Simulation summary

diamond cubic Si in Fd3̄m, complex of Se on a lattice site and Se on a lattice site, charge 0; DFT-r2SCAN (remark: such values missed their lab check; one k-point can split like atoms by about 0.3 eV; the frozen core may make Si's shifts 10 to 20% too large); initial-state Si 2p core-level binding energy shift relative to the pristine crystal, averaged over 2 atoms at 3.1 Å from the defect center (lower value of 2 inequivalent site types at that distance) 0.57 eV; Si 2p BE(defective) − BE(pristine), initial state only, 2-atom mean for the higher-valued of 2 kinds of site at 3.1 Å from the defect centre 0.64 eV; ΔEB(Si 2p) relative to the perfect crystal (initial state, mean of 2 atoms 3.2 Å from the defect centre) 0.57 eV; ΔEB(Si 2p) relative to the perfect crystal (initial state, mean of 4 atoms 4.0 Å from the defect centre) 0.16 eV; ΔEB(Si 2p) relative to the perfect crystal (initial state, mean of 4 atoms 4.9 Å from the defect centre) 0.02 eV; ΔEB(Si 2p) relative to the perfect crystal (initial state, mean of 2 atoms 5.0 Å from the defect centre) 0.02 eV
the gas-phase reaction Ru(nacnac)2 → Ru(nacnac) + nacnac, nacnac: N,N'-dimethyl-2,4-pentanediiminato; PBE0-D3(BJ) (remark: a ground state's spin is unsure); shortest Ru-N bond length to the leaving ligand in the reactant 1.967 Å; max. Ru-N bond length, leaving ligand in reactant 1.982 Å; Wiberg-Mayer bond order to the leaving group (total) 1.30; sum of Bader atomic charges over the leaving ligand in the reactant -0.51 e; bond snapping energy (electronic, unrelaxed fragments) 501 kJ/mol
gas-phase silylation MoO2(acac)2 + Si2H6 → MoO2(SiH3)(acac) + SiH3OC(CH3)(CHC(CH3)(O)), acac: acetylacetonate; ωB97X-D3(BJ); activation entropy at 298 K and 1 bar relative to the separated reactants on the singlet surface -193.7 J/(mol K); zero-point energy correction to the activation enthalpy from separated reactants (singlet pathway) 9.8 kJ/mol
the aqueous cleavage of the Si-N bond of Si(NHSiH3)(OH)2-NHSiH3 (a cluster model of silicon nitride) by HF, 3 further explicit waters, etchant at 1 mol/L, associative path; r²SCAN-D4/SMD//B3LYP-D4 (remark: this method missed its lab check; another path, with a much lower barrier, may be taken instead; ωB97M-V's Si-N barriers are far below those from measured etch rates); Gibbs energy of activation at 25 °C taken as the largest increase from the reactants or any preceding minimum 49.1 kJ/mol; log10 of the reaction rate per bond in 1/s from the Eyring equation at 25 °C with 1 M etchant 4.2
t-HfO₂:Sr (P42/nmc) with 3.12% Sr on the cation sublattice and 1.56% charge-compensating V_O on the O sublattice, clamped to the polar phase's (111) plane at +1% biaxial strain, in its own lowest orientation, one quasi-random Hf31SrO63 cell; DFT-r2SCAN (remark: the same calculation in r2SCAN+rVV10 missed its lab check; the tetragonal cell is distorted, and is tetragonal only on average); ΔE relative to the polar Pca2_1 film 36.2 meV per formula unit
monoclinic ZrO2 in P21/c, Al on Zr's site, charge -1, no free-carrier scattering, 1e20 defects/cm³, averaged over directions; r²SCAN + T-matrix and Boltzmann transport (remark: this method missed its lab check on dopants that give free carriers; the defect's scattering is probably a little low; the host's anharmonic force constants fit less well than usual); phonon thermal conductivity at 200 K 14.1 W/m·K; phonon thermal conductivity at 400 K 7.28 W/m·K; phonon thermal conductivity at 600 K 5.16 W/m·K
single Br atom on a freestanding 1H-WS₂ monolayer with one S vacancy in the top surface, where it lands from above; r²SCAN+rVV10; harmonic wavenumber ν̃ of the highest-frequency guest mode (rigid membrane) 171 cm⁻¹; guest harmonic frequency ω (mode 2 in descending order, sheet held rigid) 166 cm⁻¹; guest harmonic frequency ω (mode 3 in descending order, sheet held stationary) 128 cm⁻¹
amorphous Si₃N₄ with 4.3×10¹⁴ cm⁻² NH₂ and 4.3×10¹⁴ cm⁻² NH, Hf(NO3)4 adsorbed, 1.16 nm² cell, gas at 10 Pa; transition-state theory on rev-vdW-DF2//r²SCAN+rVV10 (remark: not checked against measurements; one patch of a glass that a learned potential made; the slab has a lower form); log10(θ) at adsorption-desorption equilibrium for the intact molecule, 250 °C, reactions ignored -1.5
InGaZnO4 in P2/m, N on O's site next to Sn on Ga's site, Ga and Zn ordered in rows, charge +1, spin 1/2, on the O site with 2 Ga and 2 Zn at a mean 2.03 Å, about C1 symmetry, nucleus: In with 6 O at 2.13 to 2.25 Å, 3.31 Å from the atom with the most spin; DFT-HSE06 (remark: the isotropic part lacks core polarization); ¹¹⁵In hyperfine A-tensor eigenvalue with the smallest absolute value -19.6 MHz; principal ¹¹⁵In hyperfine coupling constant of intermediate magnitude -19.7 MHz; ¹¹⁵In HFC tensor principal value of greatest magnitude -20.5 MHz
MFM capacitor at 0 V (ferroelectric: Pca21 Hf₀.₅Zr₀.₅O₂ (001), both electrodes: Cu (001)), 8 cation planes thick, ordered alloy, fcc Cu strained to fit the film, abrupt single-domain model, polarization counted from cubic fluorite; LDA on r²SCAN+rVV10 geometries (remark: the same calculation in r2SCAN+rVV10 missed its lab check; includes any change in the interface's bonding); change in electron Schottky barrier height on polarization reversal (P away from minus toward the electrode) -0.04 eV
gas-phase dissociation AlH(OEt)⁺ → Al(OEt) + H⁺; ωB97M-V//ωB97X-D3(BJ) (remark: not checked against measurements); energy change on dissociation at 0 K 8.12 eV
CH₃C(O)CHC(CH₂)O(ads) on Ru(0001); RPBE//rev-vdW-DF2 (remark: the same calculation in rev-vdW-DF2 missed its lab check); energy of formation from CH₄(g), H₂O(g) and H₂(g) 6.33 eV
H-covered 4H-SiC(0001) with bilayer steps, reaction H* + H* → H2(g) (recombinative desorption) at an atom of a step's edge and a top atom bonded to it (C-H and Si-H), 2.62 nm² cell; r²SCAN+rVV10; zero-point correction to the activation barrier -0.15 eV; ZPE(separated products) − ZPE(initial state) -0.26 eV
surface reaction HCOOH_ads → HCOO_ads + H_ads on single-crystal Ir(111); harmonic transition-state theory on RPBE//rev-vdW-DF2; lg(k_fwd/s⁻¹) at 200 °C 9.6; lg(k_fwd/s⁻¹) at 300 °C 10.2; lg(k_fwd/s⁻¹) at 400 °C 10.6; log10 of the backward rate constant in site⁻¹ s⁻¹ at 300 °C and unit coverages 6.5; log10 of the reactive uptake coefficient per gas-surface collision at T = 300 °C -6.2
monoclinic HfO2 in P21/c, Cu on Hf's site, net spin 2 μB at charge -1 and 1 μB at charge -2, in a metastable form at charge -2; HISS (remark: the spin is unsure); mass-weighted displacement ΔQ between charge states -1 and -2 2.17 amu^½ Å; largest atom displacement on changing charge state, -1/-2 0.17 Å
isolated Mo adatom on W(110) whose top layer contains Pd at a fraction of 1/4; DFT-PBEsol (remark: not checked against measurements; the added element's arrangement is assumed); hopping barrier along the easiest diffusion direction 1.317 eV; surface exchange barrier 1.028 eV
Rh/Rh(111), single adatom at a B-type step with alternating Rh and Mg edge atoms; transition-state theory on PBEsol (remark: the same calculation in r2SCAN+rVV10 missed its lab check on barriers; the adatom is metastable, as it's lower once it enters or rearranges the surface; the added element's arrangement is assumed); per-path rate constant for adatom hopping on the terrace at 25 °C 1.2e+08 s⁻¹; per-path rate constant for adatom hopping on the terrace at 100 °C 8.4e+08 s⁻¹; per-path rate constant for adatom hopping on the terrace at 250 °C 7.9e+09 s⁻¹; per-path rate constant for adatom hopping on the terrace at 400 °C 2.8e+10 s⁻¹
the gas-phase dissociative electron attachment e⁻ + C2HF5 → C2F5⁻ + H, parent molecule: pentafluoroethane; r²SCAN-D4//ωB97X-D3(BJ) (remark: not checked against measurements); thermochemical threshold at 0 K 2.49 eV
h-BN monolayer, free-standing, with a 21.8° tilt grain boundary of 5- and 7-membered rings with like-atom B-B bonds, and one Co atom; r²SCAN+rVV10 (remark: not checked against measurements; assumes that the spin changes freely); energy barrier for penetration through the sheet from above, measured from the landing site 1.68 eV; penetration barrier from below, relative to the landing site 1.40 eV
(101) surface of α-cristobalite SiO₂ with 4.9 Q³ silanols per nm², reaction O-WF5* + H → O-WF4* + HF (ligand's removal by a hydrogen atom; following O-H* + WF6 → O-WF5* + HF; the grafted W is bonded to one O of the surface), 1.63 nm² cell; transition-state theory on HSE06-D3(BJ)//r²SCAN+rVV10 (remark: not checked against measurements); log10 of the reaction rate per free site (s⁻¹) from the gas phase at 1 Torr and 100 °C -1.2; log10 of the reaction rate per free site (s⁻¹) from the gas phase at 1 Torr and 200 °C 0.2; log10 of the reaction rate per free site (s⁻¹) from the gas phase at 1 Torr and 300 °C 1.2; log10 of the reaction rate per free site (s⁻¹) from the gas phase at 1 Torr and 400 °C 1.8
gas-phase dissociative ionization e⁻ + Mo(O)EtCl → Mo(O)Et + Cl⁺ + 2 e⁻; ωB97M-V//ωB97X-D3(BJ) (remark: not checked against measurements; a ground state's spin is unsure); thermochemical threshold at 0 K 17.68 eV
the gas-phase reaction SeMe(OMe) → SeMe + OMe; a collision-limit estimate on r²SCAN-D4//PBE0-D3(BJ) (remark: not checked against measurements); upper bound on log10(k∞/s⁻¹) at 200 °C -4.4; upper bound on log10(k∞/s⁻¹) at 300 °C -0.6; upper bound on log10(k∞/s⁻¹) at 400 °C 2.2
diffusion of the O vacancy along the Σ5 (210)[001] symmetric tilt grain boundary in rock-salt MgO, charge +2; DFT-r2SCAN (remark: not checked against measurements; no finite-size charge correction); Em along [001] 1.36 eV; Em along [12̄0] 1.55 eV; minimum migration barrier over directions, relative to the bulk value -0.86 eV
amorphous Al2O3 with 7.2 OH per nm², MoF6 adsorbed on a full inhibitor layer of (dimethylamino)trimethylsilane (bound by SiMe3(NMe2) + H* → SiC3H9* + C2H7N; 2.7 per nm²), less one molecule per cell,, 1.11 nm² cell, gas at 10 Pa; transition-state theory on optB88-vdW//r²SCAN+rVV10 (remark: not checked against measurements; one patch of a glass that a learned potential made; the slab has a lower form; with estimated vibrations); log10(θ) at adsorption-desorption equilibrium for the intact molecule, 400 °C, reactions ignored -6.8